Calculated properties

r2SCAN+rVV10 gives halite-type GaN with ytterbium replacing 33.3% of the host cations (σ = 0, single SQS configuration, Ga32Yb16N48) an effective coordination number of Ga of 4.5, a mean interatomic distance from Ga to its bonded neighbors of 2.065 angstrom, an effective coordination number of Yb of 5.7, a mean interatomic distance from Yb to its bonded neighbors of 2.314 angstrom, an effective coordination number of N of 4.6 and a mean interatomic distance from N to its bonded neighbors of 2.130 angstrom.

r2SCAN+rVV10 gives oxygen-deficient antipolar Pbca Hf0.5Zr0.5O2 with cation fractions of 3.12% Al and 3.12% Ga compensated by vacancies at 1.56% of the oxygen positions (σ = 0, single SQS configuration, Hf15Zr15AlGaO63) an effective coordination number of Ga of 5.0, a mean interatomic distance from Ga to its bonded neighbors of 1.999 angstrom, an effective coordination number of O of 3.4 and a mean interatomic distance from O to its bonded neighbors of 2.121 angstrom.

r2SCAN+rVV10 predicts that rock salt GaN with Mg on 33.3% of the cation sites and Ta on 16.7% of the cation sites (stress-free, one quasi-random Ga24Mg16Ta8N48 cell) has an effective coordination number of Ga of 5.6, a mean interatomic distance from Ga to its bonded neighbors of 2.111 angstrom, an effective coordination number of Ta of 5.6, a mean interatomic distance from Ta to its bonded neighbors of 2.080 angstrom, an effective coordination number of Mg of 5.9 and a mean interatomic distance from Mg to its bonded neighbors of 2.193 angstrom.

r2SCAN+rVV10 gives cubic zinc-blende GaN with 25% of the cations substituted by Mg and 25% by Si (σ = 0, single SQS configuration, Ga24Mg12Si12N48) an effective coordination number of Ga of 3.8, a mean interatomic distance from Ga to its bonded neighbors of 1.939 angstrom, an effective coordination number of Si of 3.9, a mean interatomic distance from Si to its bonded neighbors of 1.768 angstrom, an effective coordination number of Mg of 3.9 and a mean interatomic distance from Mg to its bonded neighbors of 2.026 angstrom.